Calculated properties

formula, symmetry, system, theory, result, experiment
Ti3Re2Pd, P4/mmm, -, "Meep, on r2SCAN", polarization extinction ratio (PER) of the wire grid at 248 nm 31.8 dB; wire-grid transmission for the passed polarisation at 248 nm 55 %, -
glaserite-type Tl2MoO4, P-3m1, -, r2SCAN meta-GGA, volumetric mass density 6.83 g cm⁻³; energy relative to competing phases 9 meV atom⁻¹; E_coh per atom 4.69 eV per atom, -
Sr3Mg7Ga4, Immm, -, "phonons alone in r2SCAN, at 300 K", electron mean free path λ at 300 K (r2SCAN) 5.9 nm, -
Zn2Al2S5, P21, -, QSGW, QSGW direct band gap 5.44 eV, -
Cd5In2Te8, I-4m2, -, r2SCAN meta-GGA, net magnetization 0.00 μ_B/atom, -
FeIn3, P42/mnm, no spin, r2SCAN meta-GGA, cell volume per atom 20.8 Å^3/atom, -
Ga2Te3, Cc, -, r2SCAN meta-GGA, "lattice thermal conductivity κa at 300 K from r2SCAN BTE calculations 3.51 W/(m K); r2SCAN lattice thermal conductivity κL in the b direction at 300 K from the phonon Boltzmann equation 2.68 W/(m K); c-axis phonon thermal conductivity κph at T = 300 K (Boltzmann transport equation, r²SCAN meta-GGA) 3.74 W/(m K); r2SCAN BTE mean free path Λ50 at 50% thermal conductivity accumulation at 300 K 78.1 nm; directionally averaged lattice thermal conductivity κl at 300 K for a monoisotopic composition (Peierls–Boltzmann equation, r2SCAN) 3.31 W/(m K); 4-phonon to total scattering rate ratio for heat-carrying modes (phonon BTE, r2SCAN, 300 K) 11.5 %", "Ga2Te3 (F-43m): thermal conductivity = 0.5 W/(m K) (lowest value, nearly temperature independent); Ga2Te3 (α, F-43m): thermal conductivity = 0.47 W/(m K) (300 K)"
Ca8Fe3N8, C2/m, -, r2SCAN meta-GGA, volumetric mass density 3.32 g cm⁻³; energy relative to competing phases 7 meV atom⁻¹; E_coh per atom 4.55 eV per atom; Fermi-level density of states 0.12 per eV per atom, -
HfOS (hafnium oxysulfide), P213, -, "an optimally tuned hybrid (PBE-based, with a spin-orbit correction)", calculated difference between the minimum direct gap and the fundamental gap with the optimally tuned hybrid functional 0.83 eV, -
HP-bismuth trioxide (10-10), -, -, r2SCAN+rVV10, ionization energy 5.55 eV, -
Sr2Fe(CN)2, Ibam, -, r2SCAN meta-GGA, cell volume per atom 14.3 Å^3/atom, -
Bi2Te2S, Pnma, -, r2SCAN meta-GGA, high-frequency dielectric constant ε∞ (r2SCAN) 18.97, -
BaNb2O6, Pbam, (120) surface, r2SCAN meta-GGA, specific surface energy 0.79 J m⁻², -
Mn2CoGe, Imm2, -, r2SCAN meta-GGA, heat of formation -0.14 eV per atom, -
Hf4ZrN6, Cmcm, -, "Meep, on r2SCAN", dense-line contrast of the mask 99.6 %; reticle-induced offset in best focus between two pitches 9.7 nm, -
ordered Ga0.5Al0.5N, P3m1, -, HSE06 hybrid DFT, calculated minimum vertical gap between the valence and conduction bands 4.25 eV; calculated band gap in the presence of spin-orbit coupling 4.24 eV, -
LaPdSn3, I4mm, -, r2SCAN meta-GGA, volumetric mass density 7.76 g cm⁻³; energy relative to competing phases 52 meV atom⁻¹; E_coh per atom 4.21 eV per atom; Fermi-level density of states 0.25 per eV per atom, -
α-dicobalt silicide, -, -, r2SCAN meta-GGA, elastic shear modulus 117 GPa; Young's modulus of elasticity 302 GPa, Young's modulus = 150 GPa
BiCu3Co4O12, Im-3, -, r2SCAN+U, bulk modulus B 243 GPa, -
Sb3Se2, R-3m, -, r2SCAN+rVV10, Drude plasma frequency for E ∥ a 4.12 eV; b-axis plasma frequency 4.12 eV; c-axis plasma frequency 4.14 eV; free-carrier plasma frequency along the direction where it is highest 4.14 eV, -
CuNpTe2, P21/c, -, HSE06 hybrid DFT, calculated band-gap energy 0.94 eV, -
LuPdSn, P-62m, -, anisotropic Eliashberg theory in r2SCAN, anisotropic Eliashberg Tc (r2SCAN) 0.3 K, -
Ba(ClO3)2 (barium chlorate), Fdd2, -, r2SCANh, cell volume per atom 16.9 Å^3/atom, -
BaLa2PtO5, P4/mbm, -, Boltzmann equation in r2SCAN, "wave-like tunneling fraction of the lattice thermal conductivity at 300 K from the Boltzmann transport equation with r2SCAN 17.00 %; κL,max/κL,min at 300 K (r2SCAN, BTE) 1.12; smallest eigenvalue of the κL tensor at 300 K (r2SCAN-BTE) 2.46 W/(m K); mean relative spectral width of the phonon modes at 300 K from Boltzmann transport theory at the r²SCAN level 3.10 %; lattice thermal conductivity (κxx + κyy + κzz)/3 at 300 K in r2SCAN 2.56 W/(m K)", -